Calculated properties

Within optB86b-vdW, ordered ZnGe0.5Si0.5N2 [No. 121] (ε_[001] = -3%, uniaxial) is found to have a theoretical direct gap Eg,dir of 1.822 eV.